Computed values

Sr2Ag5Zn12 in R-3m by r²SCAN => colour parameter L* 88, a* (CIELAB colour) 1, CIELAB b* 3, C*_ab 3
YAgGa₂ in Pnma by r²SCAN => free-carrier plasma energy without interband screening 1.57 eV, lowest bare plasma energy over all polarisations 1.02 eV, lowest plasmon energy 13.83 eV, absorptance averaged over the solar spectrum in the opaque limit 42 %, T_lum (film thickness 10 nm) 14 %, hyperbolic bandwidth 0.00 eV